| Formula | Symmetry | Case | Method | Result |
|---|---|---|---|---|
| Zr2Si | I4/mcm | substitutional niobium impurity at the zirconium site, 1 in 16 | r²SCAN | substitution energy 0.3 eV |
| (110)-oriented Al2AuTi3 surface | P4/mmm | 6.0 Å film | r²SCAN | surface energy 1.8 J/m² |